Calculated properties

At the r2SCAN level, Cu2PtRuO5 (space group P-1) shows a formation energy of -0.8 eV atom⁻¹.
At the r²SCAN+rVV10 level, Zn2ZrS4 (space group Cm) shows a calculated direct gap Eg^dir of 1.33 eV.
According to r²SCAN+DMFT at 600 K with a fixed double counting, C15 HfCr2 (double counting: fixed, bands: r2scan, kelvin: 600) has a minimum of the magnetic-ion character at the VBM and at the CBM (DMFT, 0 if gapless or if the gap is set by a wide band) of 0.00 % and a mean persistent Cr moment (DMFT) of 0.08 μ_B.
At the r2SCAN level, LiMnAs (space group P4/nmm) shows a calculated electronic band gap of 0.8 eV.
At the a fit to the RPA's screening (on r²SCAN's bands) level, MgGeO3 (space group P21/m) shows a range-separation parameter of 1.37 Å⁻¹.
According to r²SCAN+rVV10, Zn2AlO2(AsO4) (space group Pma2) has a total magnetic moment per atom of 0.0 μB/atom.
At the PBEsol level, MnNi3 (space group P63/mmc) shows a formation energy of 0.0 eV atom⁻¹.
According to r²SCAN+rVV10, Fe4S3 (space group P4/nmm) has a calculated density of 4.36 g/cm3, a decomposition energy (negative if stable) of 64 meV/atom, a cohesive energy of 4.52 eV atom⁻¹ and a total DOS at the Fermi energy of 0.10 per eV per atom.
According to HSE06, BeF2 (space group I-42d) has a calculated electronic band gap of 10.7 eV.
At the r²SCAN+rVV10 level, Mg2Sc2Te5 (space group R3m) shows a formation energy of -1.2 eV atom⁻¹.
According to r2SCAN, Tm2YbS4 (space group Pnma) has an average volume per atom of 22 Å^3/atom.
According to r2SCAN, SrW5Si3 (space group Cmmm) has a calculated density of 10.42 g/cm3, a decomposition energy (negative if stable) of 244 meV/atom, a cohesive energy of 6.17 eV atom⁻¹ and a total DOS at the Fermi energy of 0.64 per eV per atom.
At the r2SCAN level, Ru4GeAs3 (space group R3) shows a maximum local magnetic moment of 0.24 μ_B, a saturation magnetic polarisation Js of 0.09 T, a Fermi-level spin polarization magnitude of 73 % and an energy change from FM to the most stable non-FM ordering of 7 meV per magnetic atom.
According to PBEsol, the Co2Pd14S7 (311) surface (space group Fmm2) has an E_surf of 1.2 J/m^2.
According to r2SCAN, the LaFe5P3 (150) surface (space group Cmcm) has an E_surf of 1.4 J/m^2.
At the r2SCAN level, Hf5Ti2B2 (space group Pmn21) shows a calculated density of 10.97 g/cm3, a decomposition energy (negative if stable) of 46 meV/atom, a cohesive energy of 6.30 eV atom⁻¹ and a total DOS at the Fermi energy of 0.57 per eV per atom.
According to r2SCAN, Li2MnScCrO5 (space group Cc) has a formation energy of -2.6 eV atom⁻¹.
At the r2SCAN level, GaSnO2 (space group R-3m) shows a G-modulus of 62 GPa and a Young's modulus of 163 GPa.
According to r2SCAN, CaCr6Sn (space group Cmcm) has a total magnetic moment per atom of 0.0 μB/atom.
At the r2SCAN level, W5AuBi (space group P2/m) shows a calculated density of 16.85 g/cm3, a decomposition energy (negative if stable) of 71 meV/atom, a cohesive energy of 6.44 eV atom⁻¹ and a total DOS at the Fermi energy of 0.42 per eV per atom.
According to r2SCAN, Fe2OsAl (space group P42/mmc) has a maximum local magnetic moment of 2.93 μ_B, a saturation magnetic polarisation Js of 1.33 T, a Fermi-level spin polarization magnitude of 10 % and an energy change from FM to the most stable non-FM ordering of 47 meV per magnetic atom.
According to HSE06, Ac3BiTe3 (space group R3c) has a calculated direct gap Eg^dir of 1.13 eV.
According to r²SCANh, layered LiMoO2 (space group R-3m) has a total magnetic moment per atom of 0.0 μB/atom.
According to r²SCAN+U, CuMnO2 (space group C2/c) has a total magnetic moment per atom of 0.0 μB/atom.
At the r2SCAN level, TaN2 (space group C2/m) (spin polarisation off) shows a calculated electronic band gap of 1.5 eV.
According to r²SCAN+D4, LiCdBi (space group F-43m) has a formation energy of -0.3 eV atom⁻¹.
At the r2SCAN level, Co4CuC4 (space group P-3m1) (remark: the magnetic order is undecided) shows a total magnetic moment per atom of 0.8 μB/atom.
According to r2SCAN, Y4Fe3CoB4 (space group P-4m2) has a calculated density of 5.45 g/cm3, a decomposition energy (negative if stable) of 38 meV/atom, a cohesive energy of 5.33 eV atom⁻¹ and a total DOS at the Fermi energy of 0.60 per eV per atom.
At the r²SCAN+rVV10 level, V5Te4 (space group C2/m) shows an average volume per atom of 21 Å^3/atom.
According to r²SCAN+D4, the S (11-20) surface (space group R-3) has an E_surf of 0.1 J/m^2.
According to r²SCAN+U, Fe21Ti9O40 (space group P1) has a maximum local magnetic moment of 3.92 μ_B, a saturation magnetic polarisation Js of 0.09 T and an energy change from FM to the most stable non-FM ordering of -44 meV per magnetic atom.
According to r2SCAN, PON (space group Pnma) has a calculated density of 3.84 g/cm3 and a cohesive energy of 4.63 eV atom⁻¹.